Computed values

Calculations on a free-standing (101) film of 8 cation layers cut from polar orthorhombic (Pca21) Hf0.5Zr0.5O2 (polar axis c, Hf and Zr in alternate planes, with 1 × (O²⁻ added on the positive face and O²⁻ taken off on the negative face) per 37 Å² cell) with r2SCAN+rVV10 (remark: not checked against measurements; the bare film is only metastable; it may have no barrier to the lower form; only metastable) yield an ionisation potential shift relative to the clean slab (measured from the bulk valence band maximum, averaged over the two faces) of -0.34 eV.
With one-shot HSE06 on r2SCAN+rVV10 orbitals and geometries, we obtain for an isolated slab with 8 metal-atom layers built from bulk ferroelectric Pca21 HfO2 in the (011) orientation (polar axis ∥ c, double-sided H2O adsorption at 3 per 37 Å² per face) (remark: not checked against measurements; the bare film is only metastable; sensitive to the arrangement of H) an ionisation potential shift relative to the clean slab (measured from the bulk valence band maximum, averaged over the two faces) of 0.32 eV.
Calculations on an isolated slab with 8 metal-atom layers built from bulk ferroelectric Pca21 ZrO2 in the (101) orientation (polar along c, added OH⁻/H⁺ ion pairs at 1 per 37 Å² cell, anion on the positive face and cation on the negative) with r2SCAN+rVV10 (remark: not checked against measurements; the bare film is only metastable; sensitive to the arrangement of H) yield an ionisation potential shift relative to the clean slab (measured from the bulk valence band maximum, averaged over the two faces) of -0.58 eV.
With one-shot HSE06 on r2SCAN+rVV10 orbitals and geometries, we obtain for a free-standing fluorite-type CeO2 (Fm-3m) nanosheet with (100) faces and 6 cation layers (HF coverage of 1 per 29 Å² on each side) (remark: not checked against measurements; sensitive to the arrangement of H) an ionisation potential shift relative to the clean slab (measured from the bulk valence band maximum, averaged over the two faces) of 0.04 eV.